| formula | symmetry | system | theory | remark | result |
|---|---|---|---|---|---|
| Zr$_{3}$Cl$_{4}$F$_{2}$ | - | two-dimensional crystal, +1.5% in-plane uniaxial strain perpendicular to the shortest lattice vector, other dimensions fixed | PBEsol | - | m$_{h}$* (harmonic average over directions) 0.513 m₀; strain-induced change in total energy 1.681 meV atom⁻¹; uniaxial membrane stress (negative in compression) 1.368 N/m |
| Sc$_{2}$CuS$_{4}$ | I4/mmm | - | SevenNet-0 (machine-learned potential) | without LO-TO splitting | maximum zone-center phonon frequency (no LO-TO splitting) 461 1/cm |
| MnCo$_{3}$PbGa$_{3}$ | R3 | (0001) biaxial strain, ε = +1% | PBEsol | - | maximum site-projected spin moment 3.032 Bohr magnetons; strain-induced change in total energy 1.143 meV atom⁻¹; average in-plane stress (tensile positive) 1.150 GPa |
| ordered Ga$_{0.5}$Al$_{0.5}$N | Pmmn | - | MACE-MPA-0 (machine-learned potential) | - | ΔE$_{f}$ -0.6 eV per atom |
| ZrVN$_{2}$ | P-3m1 | (0001) biaxial strain, ε = -4.5% | r2SCAN | - | density of states within about 0.2 eV of the Fermi energy 0.528 states/eV per atom; average Fermi velocity 3.940 10⁵ m/s |
| SnCd3S4 | P4/mmm | - | rev-vdW-DF2 | doubtful | density of states within about 0.2 eV of the Fermi energy 0.118 states/eV per atom |
| In$_{3}$GaSb$_{2}$As$_{2}$ | P-4m2 | - | PBE+D3 | - | lowest Γ-point phonon frequency excluding acoustic modes (imaginary reported as negative) -99.85 1/cm |
| ZnCdGaIn3O8 | R3m | - | r2SCAN+D3(BJ) | - | cell volume per atom 13 Å³/atom |